Simulation summary

crystal & system & theory & enthalpy change of the reaction at 298 K [eV] \\
\hline
reaction MoO2F2(g) + 2 NH3(g) → Mo(s) + N2(g) + 2 H2O(g) + 2 HF(g) & - & CCSD(T) with measured sublimation enthalpies & 0.10 \\
reaction Ru(acac)2(CO)2(g) + 3 AlH3(N(CH3)3)(g) → Ru(s) + 3 AlH2(acac)(g) + 3/2 N(CH3)3(g) + 3/2 HCN(g) + 4 H2(g) & acac: acetylacetonate & CCSD(T) with measured sublimation enthalpies & -1.51 \\
the reaction Rh(CH2CHCH2)(CO)2(g) + 2 N2O(g) → Rh(s) + CO2(g) + C2H2(g) + 2 CO(g) + 3/2 H2(g) + 2 N2(g) & - & CCSD(T) with measured sublimation enthalpies & -3.71 \\